Simulation summary

Compound & Symmetry & Case & Functional & Remark & Result \\
\hline
a-SiO2 surface, OH coverage 4.1 nm⁻² & - & etch step (*O)2SiF(OH) + HF(g) + HF(g) → (*O)SiF2(OH) + *OH + HF(g) (HF breaking the Si-O back bond, with a second HF as the proton's relay), Si site with initial d(Si–F) = 1.59 Å and d(Si–O) = 1.59, 1.61, 1.63 Å, 1.45 nm² supercell & ωB97M-V//r²SCAN+rVV10 with a CCSD(T) cluster correction & not checked against measurements; one patch of a glass that a learned potential made; one site of one small amorphous model; the reference surface relaxed to a lower form; the surface is metastable, as it has a lower form & E_coads of both molecules before reaction (negative if bound) -1.06 eV; reaction energy ΔE = E(separated products) − E(separated reactants) -0.27 eV; reaction energy to the adsorbed products, referenced to the separated reactants, excluding desorption -0.91 eV \\
TlPd5P & P4/mmm, No. 123 & relaxed using the r2SCAN functional & PBEsol + Boltzmann transport with a constant relaxation time & the same calculation in r2SCAN missed its lab check on Hall coefficients for a constant mean free path; the mean Hall coefficient's sign depends on the scattering that is assumed & weak-field ordinary Hall coefficient at 295 K with the magnetic field along the a axis 1.97 ×10⁻¹⁰ m³/C; ordinary part of the weak-field Hall coefficient at 295 K for H//c (RH < 0 if electron-like) 3.74 ×10⁻¹⁰ m³/C; ordinary ⟨RH⟩ (295 K, B → 0, orientation average) 2.56 ×10⁻¹⁰ m³/C \\
O vacancy with added H and F near the interface of amorphous Al2O3 on amorphous InGaZnO4 & - & a-Al2O3 side of interface 1, d = 0.6 Å & hybrid DFT (HSE06) & one site in one model & net spin polarization N↑ − N↓ in charge state +2 0.00 μB \\
a Si dangling bond (backed by three O) with added H near the interface of SiO2 on Si(001) (model 4) & - & 3.8 Å into the amorphous SiO2 from interface 1 & hybrid DFT (HSE06) & one site in one model & net spin polarization N↑ − N↓ in charge state 0 0.00 μB \\
baddeleyite-type hafnium dioxide & - & Te_{O} defect, oxygen site having 4 hafnium neighbours, mean distance 2.20 Å, excess of spin-up over spin-down worth 1 μB at charge +3 and 0 μB at charge +2, charge +2 relaxed to a metastable form & hybrid DFT (HSE06) & it has rearranged away from the named sites; one charge is never the lowest (negative U); the host also self-traps holes; such values missed their lab check & luminescence band width at 0 K for capture of a hole by the defect with charge +2 0.48 eV \\
Ru(0001)-p(2×2)-O (θ = 1/4, hcp sites) & - & C atom (in C9H15Pt; bonded to H, 2 C and Pt; one of 4 alike) of the adsorbed product of the step Pt(MeCp)Me3 → C9H15Pt* + H* (Pt(MeCp)Me3 dissociates at a C-H bond of the ring's methyl), surface coverage 0.99 nm⁻² & PBEsol ΔSCF on r²SCAN+rVV10 geometries & its lab check passed, but had no case like this; the product may have lower forms & EB(C 1s) (EF = 0, calibrated to one experimental line) 284.62 eV \\
amorphous Al2O3 surface bearing 7.2 OH groups per nm² & - & MoO2Cl2 adsorbed on a full inhibitor layer of 1,2,4-triazole (bound by triazole + OH* → C2H2N3* + H2O; 2.7 per nm²), 1.11 nm² surface unit cell & rev-vdW-DF2//r²SCAN+rVV10 & not checked against measurements; one patch of a glass that a learned potential made; the slab has a lower form & adsorption energy of the intact molecule, negative when bound -1.14 eV \\
amorphous indium-gallium oxide (2:1 In:Ga) & - & In atom (with a share of the trapped electrons; neighbours O at 2.08, 2.10 and 2.12 Å; nearest metal In at 2.90 Å; 3.64 Å from the defect) at interstitial H (charge -1; as a hydroxyl; nearest metals Ga at 2.3 Å, In at 2.6 Å, Ga at 2.7 Å, In at 3.0 Å and Ga at 3.5 Å) & r²SCAN ΔSCF & not checked against measurements; a learned potential made the glass; it may ionize in a larger cell; metals trap two of the electrons, and in HSE06 such forms are almost never as stable as charge +1; includes a lasting rearrangement of the glass; without the cell's charged background, about 0.2 eV higher per unit of positive charge & In 3d core-level shift (CLS) from the mean In binding energy in the pristine film -0.97 eV \\
initially bare TiN(100), after replacing 5.6 N per nm² by 3 Cl each & - & 0.71 nm² cell & r²SCAN+rVV10 & a rebuilt layer, which a real surface needn't reach & work function 5.76 eV; change in work function from the unmodified surface 2.96 eV \\
a free-standing (100) film of 2 cation layers cut from monoclinic (P21/c) Hf0.5Zr0.5O2 & - & Hf and Zr in alternate planes, bare & r²SCAN+rVV10 & not checked against measurements & effective coordination number (ECoN) of cation layer 1, counted from the surface (average of the two surfaces) 5.2 \\
nitrided SiO2 on 4H-SiC(11-20) & - & Si atom (bonded to 1 N at 1.88 Å and 2 C at 2.03 to 2.05 Å; 0.0 Å from the defect's centre; 0.4 Å into the 4H-SiC from the interface) at a Si dangling bond (backed by two C and one N) (charge -1; 0.4 Å into the 4H-SiC from the interface) in a stack & r²SCAN ΔSCF on HSE06 geometries & atoms' shifts narrowly missed their lab check; one small model of the interface; the frozen core made Si's shifts 12% too large in test molecules & EB(Si 2p, with defect) − EB(Si 2p, same atom without defect) -2.12 eV \\
CH2CHC* → CHCHC* + H* on the Al-terminated Al3Ti(110) surface & - & - & rev-vdW-DF2 & - & d(C–H) at the transition state for the bond being cleaved 1.60 angstrom; TS imaginary mode frequency with a frozen slab (absolute value) 1095 cm⁻¹; Bader charge on the adsorbate in the transition state (net) -2.90 e; E_ZPE(TS) − E_ZPE(IS) -0.22 eV \\